Within r2SCAN, SrLaMgRuO6 (space group Pc) (at 600 K) is found to have a lattice thermal conductivity (κ_l) along [100] of 2.0 W m⁻¹ K⁻¹, a κ_L,b of 1.8 W m⁻¹ K⁻¹ and a κ_L,c of 2.1 W m⁻¹ K⁻¹.

Mg₂OS (space group Pmmn, no. 59) was studied in r2SCAN, where its thermal expansion contribution to the band gap temperature coefficient at 300 K equals -0.16 meV/K, its implicit (lattice dilation) part of the zero-point bandgap correction equals 14 meV and its band gap shift at 300 K due to zero-point and thermal lattice expansion equals 65 meV.

Within r2SCAN+rVV10 and r2SCAN, BaAg₂ZrS₄ (space group I222, no. 23) is found to have an effective LO phonon energy ħω_LO of 23 meV.

Within r2SCAN+rVV10, GaSbO3 (space group R-3) (at 600 K) is found to have a wavenumber below which vibrational modes carry 50% of the heat current of 44 cm^-1 and a wavenumber below which vibrational modes carry 90% of the heat current of 140 cm^-1.

Electrons in Mg2PN3 (space group Cmc21) was studied in r2SCAN with spin–orbit coupling, where its Seebeck coefficient α for a doping density of 1e+18/cm³ at 600 K equals -478 μV/K, its Seebeck coefficient α for a doping density of 1e+19/cm³ at 600 K equals -285 μV/K, its Seebeck coefficient α for a doping density of 1e+20/cm³ at 600 K equals -140 μV/K and its Seebeck coefficient α for a doping density of 1e+21/cm³ at 600 K equals -89 μV/K.

Within r2SCAN, NdPdAs (space group P6₃/mmc, no. 194) is found to have a volume per atom of 21.5 Å³ per atom.

Within r2SCAN, Ho₂SiO₄S (space group Pbcm, no. 57) is found to have a c_V(298 K) of 0.327 kJ/(kg K).

CaCu₃Ga₂Sb₂O₁₂ (space group Pn3̄, no. 201) (calculated at 600 K) was studied in r2SCAN, where its third-order force as a percentage of the second-order force for classical thermal displacements equals 20, its Γ_4ph as a percentage of Γ_total for heat-carrying phonons equals 9 and its Wigner coherence term as a percentage of total κ_L equals 22.

θ-tantalum(III) nitride (calculated at 600 K) was studied in r2SCAN, where its wavenumber below which vibrational modes carry 50% of the heat current equals 170 cm^-1 and its wavenumber below which vibrational modes carry 90% of the heat current equals 222 cm^-1.

Holes in the valence band of Ba₂Ca(BO₃)₂ (space group C2/m, no. 12) was studied in HSE06 with spin–orbit coupling, where its Seebeck coefficient α for a doping density of 1e+18/cm³ at 300 K equals 690 μV/K, its Seebeck coefficient α for a doping density of 1e+19/cm³ at 300 K equals 492 μV/K, its Seebeck coefficient α for a doping density of 1e+20/cm³ at 300 K equals 298 μV/K and its Seebeck coefficient α for a doping density of 1e+21/cm³ at 300 K equals 132 μV/K.

VNICl₃ (space group P1̄, no. 2) was studied in r2SCAN+U+rVV10, where its vibrational contribution to the free energy at 50 K equals 46 meV/atom, its vibrational contribution to the free energy at 100 K equals 41 meV/atom, its vibrational contribution to the free energy at 200 K equals 23 meV/atom, its vibrational contribution to the free energy at 298 K equals -5 meV/atom, its vibrational contribution to the free energy at 600 K equals -131 meV/atom and its vibrational contribution to the free energy at 1000 K equals -355 meV/atom.

ScGa2 (space group Imma) was studied in r2SCAN, where its rms Fermi velocity equals 0.49 ×10⁶ m/s, its Allen–Dynes logarithmically averaged phonon energy equals 17 meV, its Allen–Dynes root-mean-square phonon frequency ω_2 equals 20 meV, its electron-phonon coupling constant λ times mean square phonon energy equals 170 meV², its energy below which phonons contribute 50% of the EPC constant λ equals 18 meV and its highest phonon energy ħω_max equals 32 meV.

Within r2SCAN+U, MgIn₂VO₆ (space group P1, no. 1) (calculated at 300 K) is found to have a median mean free path of heat carriers of 74 nm, a thermal-conductivity-weighted median phonon group velocity of 3.4 km/s and a thermal-conductivity-weighted median phonon lifetime of 18 ps.

CaSc₂TiO₆ (space group R3, no. 146) was studied in r2SCAN, where its upper limit of the phonon spectrum equals 736 cm^-1, its maximum ω_LO(Γ) equals 736 cm^-1, its average phonon frequency ⟨ω⟩ equals 363 cm^-1, its Debye characteristic temperature from the first moment of the phonon spectrum equals 697 K, its width of the widest forbidden frequency range between phonon bands equals 23 cm^-1 and its zero-point vibrational energy equals 67.5 meV/atom.

Na3Sr3GaP4 (space group P63mc) (at 600 K) was studied in r2SCAN+rVV10, where its phonon thermal conductivity (κ_ph) equals 0.87 W m⁻¹ K⁻¹, its monoisotopic lattice thermal conductivity equals 0.87 W m⁻¹ K⁻¹, its lattice thermal conductivity at a crystallite size of 100 nm equals 0.75 W m⁻¹ K⁻¹, its phononic thermal diffusivity equals 0.54 mm²/s, its heat capacity at constant volume (C_v) equals 1.62 MJ/(m³ K) and its heat-capacity-weighted phonon–phonon linewidth in per cent of frequency equals 7.3.

Within r2SCAN, the V 2p core level of Ca3V2O8 (space group C2/m) (reference: vanadium, in space group 229) is found to have a core-electron binding energy (CEBE) measured from the VB top of 514.20 eV, a XPS chemical shift of 2.10 eV, an initial-state component of the XPS chemical shift of -0.14 eV and a final-state contribution to the CLS of 2.23 eV.

Within HSE06 with spin–orbit coupling, AuInS (space group P21/c) is found to have a carrier concentration n = p in the undoped material at 900 K of 3e+16 cm⁻³.

CaMgTi₂O₆ (space group R3, no. 146) was studied in r2SCAN, where its n_o equals 2.184 and its index of refraction for c-polarized light equals 1.925.

Within r2SCAN, AgGaAl₄S₈ (space group P4̄2m, no. 111) is found to have a highest polar longitudinal optical phonon frequency of 515 cm^-1.

Within r2SCAN, YbMgNiH₄ (space group P2₁3, no. 198) (remark: signs depend on the cell's orientation) is found to have a piezoelectric charge coefficient d14 of 2.7 pC/N.

Within r2SCAN, NbVP (space group Pnma) is found to have a vibrational contribution to the free energy at 50 K of 48 meV/atom, a vibrational contribution to the free energy at 100 K of 47 meV/atom, a vibrational contribution to the free energy at 200 K of 36 meV/atom, a vibrational contribution to the free energy at 298 K of 16 meV/atom, a vibrational contribution to the free energy at 600 K of -85 meV/atom and a vibrational contribution to the free energy at 1000 K of -276 meV/atom.

N-type carriers in olivine-type Mg₂SiS₄ was studied in r2SCAN with spin–orbit coupling, where its max. power factor/τ (Seebeck magnitude ≥ 100 μV/K, T = 300 K) equals 3.4 ×10¹⁰ W/(m K² s) and its max. power factor/τ (Seebeck magnitude ≥ 100 μV/K, T = 600 K) equals 14 ×10¹⁰ W/(m K² s).

HfTaO₃N (space group P2₁, no. 4) (calculated at 600 K) was studied in r2SCAN, where its lattice thermal conductivity (κ_l) along [100] equals 6.0 W m⁻¹ K⁻¹, its κ_L,b equals 6.9 W m⁻¹ K⁻¹ and its κ_L,c equals 5.7 W m⁻¹ K⁻¹.

NdBi₂O₄Br (space group P4/mmm, no. 123) was studied in r2SCAN, where its static k value equals 28.8.